Simulation summary

Within DFT (PBEsol), Ta10ZrV (space group C2/m, monoclinic) is found to have a V–neighbour distance averaged over the 8 closest atoms of 2.822 angstrom and a Zr–neighbour distance averaged over the 8 closest atoms of 2.851 angstrom.

Fe6Al3V2Si (space group Cmmm, orthorhombic) was studied in DFT (r2SCAN), where its V–neighbour distance averaged over the 8 closest atoms equals 2.405 angstrom.